First-principles data

Q: What does DFT-LDA give for Cs3YNb2O8 (space group P-3m1, no. 164) (remark: doubtful)?
A: The hole effective mass mh* harmonically averaged over directions is 3.245 m_e.